Calculated properties

A surface W atom (bonded to 10 W, and to Si of the adsorbate; level with the adsorbate-free surface's top heavy atom) beside reacted SiMe3Cl (split into C3H9Si (on W) and Cl (on W)) on bare W(110) (coverage 0.88 per nm²) was studied in RPBE ΔSCF on r2SCAN+rVV10 geometries (remark: its lab check passed, but had no case like this; other products may be lower), where its W 4f7/2 core-level binding energy (CLBE, Fermi-level reference, aligned to one measured peak) equals 31.07 eV and its W 4f7/2 core-level shift with respect to the substrate line equals -0.32 eV.